{"compound": "Ti2S3 (dititanium trisulfide)", "space_group": "R-3", "method": "r2SCAN", "number of 3d electrons per titanium atom in filled states": 2.8, "titanium 3d band centre (filled states only, Fermi level at zero) [eV]": -3.18, "number of 3p electrons per sulfur atom in filled states": 4.6, "sulfur 3p band centre (filled states only, Fermi level at zero) [eV]": -4.22}
{"compound": "CaGaAs", "space_group": "Cmcm", "method": "r2SCAN", "number of 4s electrons per gallium atom in filled states": 1.1, "gallium 4s band centre (filled states only, Fermi level at zero) [eV]": -7.19, "number of 4p electrons per gallium atom in filled states": 2.1, "number of 4s electrons per arsenic atom in filled states": 1.6, "arsenic 4s band centre (filled states only, Fermi level at zero) [eV]": -11.23, "number of 4p electrons per arsenic atom in filled states": 4.4}
{"compound": "HfCoRh4Zn2", "space_group": "P4/mmm", "method": "r2SCAN", "number of 5d electrons per hafnium atom in filled states": 3.0, "hafnium 5d band centre (filled states only, Fermi level at zero) [eV]": -3.19, "number of 3d electrons per cobalt atom in filled states": 7.4, "cobalt 3d band centre (filled states only, Fermi level at zero) [eV]": -3.50, "number of 4d electrons per rhodium atom in filled states": 8.5, "rhodium 4d band centre (filled states only, Fermi level at zero) [eV]": -2.60}
{"compound": "TiNb2Sn", "space_group": "Ama2", "method": "r2SCAN", "number of 5p electrons per tin atom in filled states": 3.0, "tin 5p band centre (filled states only, Fermi level at zero) [eV]": -3.16}
{"compound": "Ba3Ag4Ge2", "space_group": "C2/m", "method": "r2SCAN", "number of 5p electrons per barium atom in filled states": 6.0, "barium 5p band centre (filled states only, Fermi level at zero) [eV]": -13.72, "number of 4d electrons per silver atom in filled states": 9.9, "silver 4d band centre (filled states only, Fermi level at zero) [eV]": -4.78, "number of 4s electrons per germanium atom in filled states": 1.7, "germanium 4s band centre (filled states only, Fermi level at zero) [eV]": -7.88}
{"compound": "La8CoIrAu2", "space_group": "P2/m", "method": "r2SCAN", "number of 5d electrons per lanthanum atom in filled states": 2.2, "lanthanum 5d band centre (filled states only, Fermi level at zero) [eV]": -1.51, "number of 4f electrons per lanthanum atom in filled states": 0.2, "lanthanum 4f band centre (filled states only, Fermi level at zero) [eV]": -1.67, "number of 3d electrons per cobalt atom in filled states": 7.9, "cobalt 3d band centre (filled states only, Fermi level at zero) [eV]": -1.80}
{"compound": "Ac2ZrN2S2", "space_group": "I4/mmm", "method": "r2SCAN", "number of 6d electrons per actinium atom in filled states": 1.3, "band center ε_6d − E_VBM of occupied Ac states [eV]": -2.97, "number of 5f electrons per actinium atom in filled states": 0.4, "band center ε_5f − E_VBM of occupied Ac states [eV]": -2.43, "number of 4d electrons per zirconium atom in filled states": 2.0, "band center ε_4d − E_VBM of occupied Zr states [eV]": -3.10}
{"compound": "CoPt2", "space_group": "Cm", "method": "r2SCAN", "number of 3d electrons per cobalt atom in filled states": 7.6, "cobalt 3d band centre (filled states only, Fermi level at zero) [eV]": -2.95, "number of 5d electrons per platinum atom in filled states": 9.0, "platinum 5d band centre (filled states only, Fermi level at zero) [eV]": -3.74}
{"compound": "ScZr3Sn2", "space_group": "P-4m2", "method": "r2SCAN", "number of 5p electrons per tin atom in filled states": 3.2, "tin 5p band centre (filled states only, Fermi level at zero) [eV]": -2.55}
{"compound": "C17H19MnO2", "space_group": "P-1", "method": "r2SCAN+rVV10", "number of 2p electrons per oxygen atom in filled states": 4.5, "band center ε_2p − E_VBM of occupied O states [eV]": -6.06}
{"compound": "EuPdZn", "space_group": "Pnma", "method": "r2SCAN", "number of 3d electrons per zinc atom in filled states": 10, "zinc 3d band centre (filled states only, Fermi level at zero) [eV]": -7.38}
{"compound": "Sc5Rh4Zn", "space_group": "P4/mmm", "method": "r2SCAN", "number of 3d electrons per scandium atom in filled states": 1.8, "scandium 3d band centre (filled states only, Fermi level at zero) [eV]": -2.45, "number of 4d electrons per rhodium atom in filled states": 8.4, "rhodium 4d band centre (filled states only, Fermi level at zero) [eV]": -2.91, "number of 3d electrons per zinc atom in filled states": 9.9, "zinc 3d band centre (filled states only, Fermi level at zero) [eV]": -7.32}
{"compound": "C6H6Cl2KNO3S", "space_group": "P21/c", "method": "r2SCAN+rVV10", "number of 2p electrons per nitrogen atom in filled states": 3.7, "band center ε_2p − E_VBM of occupied N states [eV]": -2.77, "number of 1s electrons per hydrogen atom in filled states": 0.6, "band center ε_1s − E_VBM of occupied H states [eV]": -6.11, "number of 3p electrons per sulfur atom in filled states": 1.5, "band center ε_3p − E_VBM of occupied S states [eV]": -6.99}
{"compound": "V6PtIn", "space_group": "Pm-3", "method": "r2SCAN", "number of 5p electrons per indium atom in filled states": 2.8, "indium 5p band centre (filled states only, Fermi level at zero) [eV]": -3.03}
{"compound": "Eu3MgTa2O9", "space_group": "P-3m1", "method": "r2SCAN", "number of 2p electrons per oxygen atom in filled states": 5.0, "band center ε_2p − E_VBM of occupied O states [eV]": -5.63}
{"compound": "TiVCo", "space_group": "Cmcm", "method": "r2SCAN", "number of 3d electrons per titanium atom in filled states": 3.0, "titanium 3d band centre (filled states only, Fermi level at zero) [eV]": -2.06, "number of 3d electrons per vanadium atom in filled states": 4.0, "vanadium 3d band centre (filled states only, Fermi level at zero) [eV]": -1.62, "number of 3d electrons per cobalt atom in filled states": 7.8, "cobalt 3d band centre (filled states only, Fermi level at zero) [eV]": -2.60}
{"compound": "Fe3(PO4)2(OH)3", "space_group": "Pbcn", "method": "r2SCAN+U", "number of 2p electrons per oxygen atom in filled states": 5.1, "band center ε_2p − E_VBM of occupied O states [eV]": -3.25}
{"compound": "ScFeNi2C", "space_group": "P4/mmm", "method": "r2SCAN", "number of 3d electrons per scandium atom in filled states": 1.9, "scandium 3d band centre (filled states only, Fermi level at zero) [eV]": -2.48, "number of 3d electrons per iron atom in filled states": 6.7, "iron 3d band centre (filled states only, Fermi level at zero) [eV]": -2.29, "number of 3d electrons per nickel atom in filled states": 8.8, "nickel 3d band centre (filled states only, Fermi level at zero) [eV]": -2.25}
{"compound": "Y2Ni4CuGa3", "space_group": "P-4m2", "method": "r2SCAN", "number of 4s electrons per gallium atom in filled states": 1.3, "gallium 4s band centre (filled states only, Fermi level at zero) [eV]": -6.98, "number of 4p electrons per gallium atom in filled states": 2.5, "gallium 4p band centre (filled states only, Fermi level at zero) [eV]": -3.01}
{"compound": "HfZr3Sb4", "space_group": "R3", "method": "r2SCAN", "number of 5d electrons per hafnium atom in filled states": 3.2, "hafnium 5d band centre (filled states only, Fermi level at zero) [eV]": -2.21, "number of 4d electrons per zirconium atom in filled states": 3.2, "zirconium 4d band centre (filled states only, Fermi level at zero) [eV]": -2.07, "number of 5s electrons per antimony atom in filled states": 1.5, "antimony 5s band centre (filled states only, Fermi level at zero) [eV]": -9.89}
{"compound": "SrLa2Rh4As4", "space_group": "Pmmm", "method": "r2SCAN", "number of 4s electrons per arsenic atom in filled states": 1.6, "arsenic 4s band centre (filled states only, Fermi level at zero) [eV]": -11.41, "number of 4p electrons per arsenic atom in filled states": 3.7, "arsenic 4p band centre (filled states only, Fermi level at zero) [eV]": -3.58}
{"compound": "TaNbMnB4", "space_group": "Imm2", "method": "r2SCAN", "number of 2p electrons per boron atom in filled states": 2.5, "boron 2p band centre (filled states only, Fermi level at zero) [eV]": -5.46}
{"compound": "Ba2YTaO6 (barium yttrium tantalate)", "space_group": "C2/m", "method": "r2SCAN", "number of 2p electrons per oxygen atom in filled states": 5.1, "band center ε_2p − E_VBM of occupied O states [eV]": -1.63}
{"compound": "Ba4SrAu2O8", "space_group": "I4/mmm", "method": "r2SCAN", "number of 5p electrons per barium atom in filled states": 5.9, "band center ε_5p − E_VBM of occupied Ba states [eV]": -11.03, "number of 5d electrons per gold atom in filled states": 8.8, "band center ε_5d − E_VBM of occupied Au states [eV]": -4.30, "number of 2p electrons per oxygen atom in filled states": 5.2, "band center ε_2p − E_VBM of occupied O states [eV]": -1.95}
{"compound": "BaRh5Si3", "space_group": "Cmcm", "method": "r2SCAN", "number of 5p electrons per barium atom in filled states": 6.0, "barium 5p band centre (filled states only, Fermi level at zero) [eV]": -12.89, "number of 4d electrons per rhodium atom in filled states": 8.4, "rhodium 4d band centre (filled states only, Fermi level at zero) [eV]": -2.66, "number of 3p electrons per silicon atom in filled states": 2.7, "silicon 3p band centre (filled states only, Fermi level at zero) [eV]": -3.68}
{"compound": "ZrPdIn", "space_group": "P63/mmc", "method": "r2SCAN", "number of 5p electrons per indium atom in filled states": 2.3, "indium 5p band centre (filled states only, Fermi level at zero) [eV]": -2.88}
{"compound": "C8H8N8O7", "space_group": "P-1", "method": "r2SCAN+rVV10", "number of 2p electrons per nitrogen atom in filled states": 2.7, "band center ε_2p − E_VBM of occupied N states [eV]": -5.97}
{"compound": "Cs3TlMg2I8", "space_group": "P-3m1", "method": "r2SCAN+rVV10", "number of 5p electrons per cesium atom in filled states": 6.0, "band center ε_5p − E_VBM of occupied Cs states [eV]": -7.59, "number of 6s electrons per thallium atom in filled states": 2.0, "band center ε_6s − E_VBM of occupied Tl states [eV]": -3.64, "number of 6p electrons per thallium atom in filled states": 1.0, "number of 5p electrons per iodine atom in filled states": 5.6}
{"compound": "LaYAu2", "space_group": "P4/mmm", "method": "r2SCAN", "number of 5d electrons per lanthanum atom in filled states": 2.2, "lanthanum 5d band centre (filled states only, Fermi level at zero) [eV]": -2.17, "number of 4f electrons per lanthanum atom in filled states": 0.2, "lanthanum 4f band centre (filled states only, Fermi level at zero) [eV]": -1.77, "number of 4d electrons per yttrium atom in filled states": 2.1, "yttrium 4d band centre (filled states only, Fermi level at zero) [eV]": -2.70}
{"compound": "Tl2Mn3O8", "space_group": "C2/m", "method": "r2SCAN+U", "number of 2p electrons per oxygen atom in filled states": 5.0, "oxygen 2p band centre (filled states only, Fermi level at zero) [eV]": -4.15}
{"compound": "cubic Ca3PCl3", "method": "r2SCAN+rVV10", "number of 3p electrons per phosphorus atom in filled states": 5.1, "band center ε_3p − E_VBM of occupied P states [eV]": -0.90, "number of 3p electrons per chlorine atom in filled states": 5.8, "band center ε_3p − E_VBM of occupied Cl states [eV]": -4.35}
{"compound": "SrLa5In6", "space_group": "Immm", "method": "r2SCAN", "number of 5d electrons per lanthanum atom in filled states": 2.2, "lanthanum 5d band centre (filled states only, Fermi level at zero) [eV]": -1.75, "number of 4f electrons per lanthanum atom in filled states": 0.1, "lanthanum 4f band centre (filled states only, Fermi level at zero) [eV]": -0.95, "number of 5s electrons per indium atom in filled states": 1.3, "indium 5s band centre (filled states only, Fermi level at zero) [eV]": -5.32}